Computed values

Formula & System & Method & Remark & Mean bond length in cation layer 1 (counted from the surface, mean of both faces) [Å] & Mean bond length in cation layer 2 (counted from the surface, mean of both faces) [Å] & Mean bond length in cation layer 3 (counted from the surface, mean of both faces) [Å] \\
\hline
a free-standing (-111) film of 5 cation layers cut from monoclinic (P21/c) HfO2 & with 1 H2O taken up on each face per 44 Å² cell & r2SCAN+rVV10 & not checked against measurements & 2.136 & 2.125 & 2.124 \\
slab model of the antipolar orthorhombic Pbca Hf0.5Zr0.5O2 (001) surface (free-standing, 6 cation layers) & Miller indices referred to a 10.0 × 5.2 × 5.1 Å cell, alternating Hf and Zr planes, under +3% biaxial strain, clean surfaces & r2SCAN+rVV10 & not checked against measurements & 2.041 & 2.154 & 2.167 \\
free-standing (100) slab of polar orthorhombic (Pca21) ZrO2 with 6 cation layers & polar c axis, 2 NH substituting for O per face in a 26 Å² surface cell & r2SCAN+rVV10 & not checked against measurements & 2.081 & 2.145 & 2.142 \\